According to r2SCAN, As substituting for Ge in YCoRuGe2 (I-4m2) (10% As) has a lattice constant a of 4.064 Å, a lattice constant c of 10.06 Å, a mean distance from the doped site to its 5 nearest neighbours of 2.406 Å and a change in volume per atom of -0.137 %.
At the MACE-MPA-0 (machine-learned potential) level, S substituting for O in Sc3IrO (Cmcm) (1 in 6) shows a substitution energy of 3.54 eV.
At the r2SCAN level, a Hf-on-Ti substitution (Hf_Ti) in PPt5Ti (#123) (1 in every 4 substituted) shows a density of states within about 0.4 eV of the Fermi level of 0.538 states/eV per atom.
According to vdW-DF-C09, the neutral F vacancy (V_F) in F6NaRhSr (#149) (27 atoms per supercell) has a net spin moment of the cell of 1 μB and a largest spin moment on one atom of 0.803 μB.
At the r2SCAN+D3(BJ) level, a sheet of Hf2S4Se2Zr (#5) (3-layer) shows an ionization energy of 6.39 eV.
According to r2SCAN, Co5Fe4 (#139) has a density of states within about 0.2 eV of the Fermi level of 0.597 states/eV per atom, a spin polarisation near the Fermi level of -56.88 % and a largest spin moment on one atom of 2.961 μB.
At the RS-DDH level, the neutral In vacancy (V_In) (site 3 of 3) in Al2In3P4Sb (#8) (30 atoms per supercell) shows a calculated gap between filled and empty levels of 0.000 eV and a largest spin moment on one atom of 0.465 μB.
At the r2SCAN+D3(BJ)-ATM level, V2Rh9Al (P4/mmm) shows a density of states within about 0.4 eV of the Fermi level of 0.749 states/eV per atom.